With r²SCAN+rVV10, we obtain for the band of the C-O stretch of CO bonded to Mo (the higher in wavenumber of 2 such; one mode per cell) at the reacting site after the step Mo(CO)6 → Mo(CO)5* + CO on (0001) surface of β-Si$_{3}$N$_{4}$ bearing 6.0 NH$_{2}$ and 6.0 NH per square nanometer (slab model with a cell area of 1.5 nm²) (remark: such values missed their lab check in r2SCAN+rVV10; the product may have lower forms) a harmonic wavenumber of 2125 cm^-1 and a harmonic wavenumber after deuteration (H → D) of 2125 cm^-1.

With CCSD(T)//PBE0-D3(BJ), we obtain for the gas-phase reaction AlMeCl2(AsH3) → AlMeCl2 + AsH3 an enthalpy of bond dissociation at 298 K of 44.4 kJ/mol.

With DFT-HSE06, we obtain for interstitial Fe in zinc-blende BP (F-43m) (remark: a lower state may be missing; less sure for a partly filled d or f shell; this method missed its lab check) a (+1/0) level relative to the valence band maximum of 0.61 eV and a (+1/0) level's depth below the conduction band minimum of 1.35 eV.

With DFT-r2SCAN, we obtain for an H atom (neighbours Ga at 1.54 Å (which has 4 O); nearest O at 2.46 and 2.53 Å) at interstitial H (charge -1; as H on metal; nearest metals Ga at 1.5 Å, Zn at 2.3 Å, Ga at 2.5 Å, Ga at 2.9 Å and Zn at 3.0 Å) in InGaZnO$_{4}$ in the amorphous phase (remark: such values missed their lab check, which had only other elements; a learned potential made the glass; the structure isn't a minimum in HSE06; usually not the lowest form at this charge) a ²H quadrupole coupling constant C_Q of 0.079 MHz and an EFG asymmetry parameter η of 0.06.

With DFT-PBEsol, we obtain for the band of the O-H stretch of OH bonded to two Al (the higher in wavenumber of 2 such; 3 modes per cell) at the reacting site after the step O-H* + O-HfCl3* → (O)2HfCl2* + HCl (earlier: HfCl4 binds at O-H and loses Cl as HCl) on hydroxylated α-Al2O3(0001), with 15.3 bridging OH per nm² (1.4 nm² cell) (remark: the product may have lower forms) an average bond length for the stretching mode of 0.970 Å.

With HSE06 on r²SCAN+rVV10 geometries, we obtain for the layered hexagonal polymorph of ZnO with its layers kept planar (epitaxially strained to the (0001) plane of the wurtzite phase at -2% biaxial strain) (remark: this method missed its lab check) a calculated energy gap of 2.86 eV.

Calculations on the recoil ejection of OH from the surface of amorphous HfO2 with 6.7 OH per nm² (T = 0 K, supercell area 1.19 nm², outward normal recoil of the whole OH species, with its O atom 0.54 Å deeper than the topmost atom and 1 O–Hf bond to the surface) with DFT-r2SCAN (remark: not checked against measurements; a learned potential made the glass) yield an energy to remove a neutral OH fragment to infinity without any relaxation of 5.93 eV.

With LC-ωPBE-D3(BJ)/SMD//B3LYP-D4, we obtain for aqueous-phase silicon–nitrogen bond hydrolysis assisted by H3PO4 in silicon nitride modeled as the Si(NH2)3-NHSi(OH)3 cluster (3 further explicit waters, etchant at 1 mol/L, associative path) (remark: this method missed its lab check) a ΔG (separated reactants → TS4, Si–O bond forms, T = 25 °C) of -48.3 kJ/mol, a ΔG for forming the fourth intermediate, an adduct, from the isolated reactants at 25 °C of -85.5 kJ/mol, a G(TS5) − G(separated reactants) at 25 °C for the step with 2 H transfers of -76.4 kJ/mol, a ΔG for forming the fifth intermediate, an adduct, from the separate reactants at 25 °C of -116.3 kJ/mol, a Gibbs free energy of TS6 (Si-O bond cleavage) relative to the separated reactants at 25 °C of -39.9 kJ/mol and a G$_{rel}$ of intermediate 6 (adduct, 25 °C, zero at isolated reactants) of -78.1 kJ/mol.